Simulation summary

| compound | symmetry | case | method | remark | result | expt. |
|---|---|---|---|---|---|---|
| tungstenite (tungsten disulfide) | P6_3/mmc, #194 | - | r2SCAN+D3(BJ) | - | theoretical largest energy gap near the Fermi level 1.124 eV; theoretical energy gap between occupied and unoccupied states 1.124 eV | band gap 1.3 eV (single crystal, p-type) |
| RbHS | R3m | - | optPBE-vdW | - | theoretical largest energy gap near the Fermi level 3.194 eV; theoretical energy gap between occupied and unoccupied states 3.194 eV | - |
| Cs3LaI6 | P42/m | Se substituting for I (5-fold site), 1 in 24 | HISS | doubtful | theoretical largest energy gap near the Fermi level 2.370 eV | - |
| Si3As4 | P-43m | - | PBE0 | - | theoretical largest energy gap near the Fermi level 1.628 eV; theoretical energy gap between occupied and unoccupied states 1.628 eV | - |
| Pt2BaP3 | P2_1/c, #14 | - | HSE | - | theoretical largest energy gap near the Fermi level 0.524 eV; theoretical energy gap between occupied and unoccupied states 0.524 eV | - |
| MgTl2SiTe4 | I-42m | neutral Si vacancy, 32-atom cell | r²SCAN | - | theoretical largest energy gap near the Fermi level 0.663 eV; theoretical energy gap between occupied and unoccupied states 0.663 eV | - |
| Mg3MoO6 | R3 | neutral Mg-on-Mo antisite, 70-atom cell | HSE | - | theoretical largest energy gap near the Fermi level 2.207 eV; theoretical energy gap between occupied and unoccupied states 0.000 eV; cell spin magnetic moment 4 μ_B; largest single-site spin moment (m_max) 0.579 μ_B | - |
| SrHfO3 (strontium hafnate) | R-3, #148 | point defect V(O)^{0}, 30-atom simulation cell | evGW0@r2SCAN | doubtful | theoretical largest energy gap near the Fermi level 3.133 eV | undoped SrHfO3 (cubic perovskite, Pm-3m): band gap 6.1 eV |
| InAl7P4As4 | Pm | neutral As-on-P antisite (site 4 of 4), 32-atom cell | HSE | - | theoretical largest energy gap near the Fermi level 2.301 eV; theoretical energy gap between occupied and unoccupied states 2.301 eV | - |
| CoKRb2H6 | Fm-3m, #225 | - | LDA | - | theoretical largest energy gap near the Fermi level 1.536 eV; theoretical energy gap between occupied and unoccupied states 1.536 eV | - |
| MnBa3Ge2O8 | P-3m1, #164 | - | HSE | - | theoretical largest energy gap near the Fermi level 4.233 eV; theoretical energy gap between occupied and unoccupied states 4.233 eV; largest single-site spin moment (m_max) 4.581 μ_B | - |
| Zn6MgS3Te4 | Cm, #8 | - | HSE | - | theoretical largest energy gap near the Fermi level 1.990 eV; theoretical energy gap between occupied and unoccupied states 1.990 eV | - |
| Ag3CuCl4 | I-42m | Mn substituting for Cu, 1 in 4 | N12 | doubtful: the moment doesn't fit the electron count, so bands are partly filled on this k-mesh | theoretical largest energy gap near the Fermi level 0.833 eV; theoretical energy gap between occupied and unoccupied states 0.000 eV | - |
| copper molybdate-III | P-1, #2 | point defect Al(Cu), sublattice concentration 1/4 | HSE | not the ground state; doubtful: the run may have ended in a false, metastable or unconverged electronic or spin state | theoretical largest energy gap near the Fermi level 1.921 eV; theoretical energy gap between occupied and unoccupied states 0.000 eV; largest single-site spin moment (m_max) 0.649 μ_B | - |
| W2SSe3 | Pmm2, #25 | point defect Sb(Se) (site 1 of 3), sublattice concentration 1/12 | revM11 | - | theoretical largest energy gap near the Fermi level 1.559 eV; theoretical energy gap between occupied and unoccupied states 0.000 eV | - |
| Ta2O5 | Pmmn | - | HSE | - | theoretical largest energy gap near the Fermi level 3.706 eV; theoretical energy gap between occupied and unoccupied states 3.706 eV | Ta2O5 (orthorhombic): band gap 4.1 eV |